crystal; case; theory; remark; d(Cl-Al), mean for added Cl bonded to 1 Al [Å]
Cl/Al(100) with 6.3 Cl atoms nm⁻² adsorbed on the originally clean surface; 1.27 nm² cell; r2SCAN+rVV10; a rebuilt layer, which a real surface needn't reach; 2.092